DFT results

r2SCAN run on r-boron nitride(11-20) surface finished: surface energy per unit area = 3.76 J m⁻²
PBEsol run on Ta4O (C2/m), (010) surface finished: surface energy per unit area = 2.40 J m⁻²
r2SCAN+U run on LuMgFeO4 (R3m), (0001) surface (remark: may be polar) finished: surface energy per unit area = 1.53 J m⁻²
r2SCAN+rVV10 run on tetragonal BeSiSb2(116) surface (I-42d) finished: surface energy per unit area = 0.94 J m⁻²
r2SCAN run on hexagonal Ba3MgTe2S3(31-40) surface (P6_3/m) finished: surface energy per unit area = 0.33 J m⁻²
r2SCAN run on monoclinic BaLa4Si3O13(010) surface (P2_1/m) finished: surface energy per unit area = 0.89 J m⁻²
r2SCAN+rVV10 run on tetragonal NaInGeSe4(103) surface (I-4) finished: surface energy per unit area = 0.53 J m⁻²
r2SCAN run on rhombohedral K2Mg2Zn15(10-11) surface (R-3m) finished: surface energy per unit area = 0.55 J m⁻²
r2SCAN run on monoclinic YThB5(100) surface (P2_1/c) finished: surface energy per unit area = 1.86 J m⁻²
r2SCAN run on monoclinic TiGeF6(11-1) surface (Cc) finished: surface energy per unit area = 0.20 J m⁻²
r2SCAN run on cubic Ta6PtAl(110) surface (Pm-3) finished: surface energy per unit area = 2.73 J m⁻²
r2SCAN run on NiAlSi (Cmce), (011) surface, no spin finished: surface energy per unit area = 1.40 J m⁻²
PBEsol run on hexagonal ScHf3Be4Ge4(11-20) surface (P-6m2) finished: surface energy per unit area = 2.23 J m⁻²
r2SCAN run on Sc6N5 (C2/m), (131) surface finished: surface energy per unit area = 1.37 J m⁻²
r2SCAN run on rhombohedral Mo2O3 (dimolybdenum trioxide) (R-3c), (0001) slab finished: surface energy per unit area = 3.29 J m⁻²
r2SCAN run on GeB39As37Te (P3), (10-10) surface (remark: may be polar) finished: surface energy per unit area = 1.62 J m⁻²
r2SCAN+rVV10 run on monoclinic PbAuF5(11-1) surface (C2/c) finished: surface energy per unit area = 0.37 J m⁻²
r2SCAN+U run on MgFe2PdO6 (Pna21), (011) surface finished: surface energy per unit area = 1.28 J m⁻²
r2SCAN run on Sc2C3 (I-43d), (310) surface finished: surface energy per unit area = 1.10 J m⁻²
r2SCAN run on alpha-moly disilicide(001) surface (I4/mmm) finished: surface energy per unit area = 2.46 J m⁻²
PBEsol run on rhombohedral Ca2Pt3In(01-12) surface (R-3m) finished: surface energy per unit area = 1.17 J m⁻²
r2SCAN run on cubic Na2Sr2(SO4)3(211) surface (I2_13) finished: surface energy per unit area = 0.42 J m⁻²
r2SCAN+rVV10 run on monoclinic GeSiF6(111) surface (C2/c) finished: surface energy per unit area = 0.37 J m⁻²
r2SCAN run on tetragonal ScMnCo4Al2(105) surface (I4_1/amd) finished: surface energy per unit area = 2.28 J m⁻²